DFT results

PET-OMAD-S+D3(BJ) (machine-learned potential) predicts that W$_{2}$SnS$_{3}$Se$_{3}$ (#8) has a formation energy of -0.5 eV/atom.
r2SCAN meta-GGA gives SrP (P-6m2) a density of 3.416 g/cm³, a mean distance to the nearest neighbour of 2.744 Å, a lattice constant a of 4.762 Å, a lattice constant c of 5.871 Å and a mean distance from the Sr site to its 6 nearest neighbours of 3.127 Å.
GFN1-xTB (tight binding) gives TiSi$_{5}$C$_{6}$ (#146) a bulk modulus of 186 GPa.
r2SCAN meta-GGA gives Mn$_{3}$CoNi$_{2}$ (#47) (remark: not the ground state) a computed band gap of 0.0 eV.
r²SCAN+rVV10 predicts that HfV$_{4}$Se$_{10}$ (#164) has a volume of 21 Å³/atom.
r2SCAN meta-GGA gives PtSnSe (#29) a volume of 21 Å³/atom.
PBEsol+SOC gives Ti$_{4}$SeS (#187) (using the Hf$_{4}$SeS cell parameters) (remark: doubtful: the average over energy may be far from the value at the Fermi level itself, and can even change the other way) a density of states within about 0.2 eV of the Fermi level of 0.957 states/eV per atom.
HSE06 hybrid DFT gives Ag$_{7}$Pt (#225) (using the Rh$_{7}$Pt cell parameters) a computed band gap of 0.0 eV.
MACE-MPA-0 (machine-learned potential) gives Ag2HgSiSTe3 (Cm) a lowest optical phonon at the zone centre (negative if imaginary) of 24.37 cm⁻¹.
DFT (PBEsol) predicts that LaCuP (#109) has a resistivity times mean free path, ρλ (in the basal plane) of 18.13 10⁻¹⁶ Ω m², a resistivity times mean free path, ρλ (along c) of 20.76 10⁻¹⁶ Ω m², a Poisson's ratio (Hill average) of 0.236, a longitudinal speed of sound in a polycrystal of 5.374 km/s, a transverse speed of sound in a polycrystal of 3.159 km/s and an elastic Debye temperature of 388.8 K.
HSE06 hybrid DFT gives tetragonal KRb3Sr4Bi4 (I4mm) (+2.4% equibiaxial strain in (001)) a computed smallest direct gap of 1.253 eV, an energy relative to the unstrained cell of 3.404 meV/atom and a mean in-plane stress, positive in tension of 0.454 GPa.
r²SCAN+D3(BJ) gives Cd$_{3}$ZnSTe$_{3}$ (#160) an electron effective mass of 0.12 m_e.
DFT (PBEsol) gives ZnSnSb$_{2}$ (#122) (uniaxially strained by -1% along [110]) (remark: without LO-TO splitting) a highest zone-center phonon of 203 cm-1.
PET-OMAD-S (machine-learned potential) predicts that CsKS (#129) has a formation energy of -1.1 eV/atom.
PET-OMAD-S (machine-learned potential) predicts that Ga$_{4}$AlN$_{5}$ (#160) has a bulk modulus of 183 GPa.
r²SCAN+D3(BJ) predicts that Nb3ReS8 (#160) has a computed smallest direct gap of 0.558 eV.
rVV10 gives CS$_{2}$ (#64) (at 1.5 GPa) a lowest optical phonon at the zone centre (negative if imaginary) of 55.39 cm⁻¹.
r2SCAN meta-GGA gives TiWGeSi$_{3}$ (#5) a density of states within about 0.2 eV of the Fermi level of 0.304 states/eV per atom, a Drude plasma energy (mean over directions) of 3.277 eV and a resistivity times mean free path, ρλ (mean over directions) of 22.23 10⁻¹⁶ Ω m².
HSEsol gives VRh (#63) a computed band gap of 0.0 eV.
MACE-MPA-0 (machine-learned potential) predicts that CoRu$_{3}$Ni$_{4}$ (#123) (remark: without LO-TO splitting) has a highest zone-center phonon of 232 cm-1.
SCAN+rVV10 predicts that Hg$_{3}$BiClI$_{2}$ (#6) has a formation energy of -0.4 eV/atom.
r2SCAN meta-GGA predicts that BaAl$_{2}$GaSi (#107) has a formation energy of -0.4 eV/atom.
GW (G0W0@HSE06) gives La$_{2}$ZnNiO$_{6}$ (#148) a computed band gap of 2.9 eV.
DSH predicts that BaPdO3 (P63/mmc) has a computed band gap of 4.4 eV.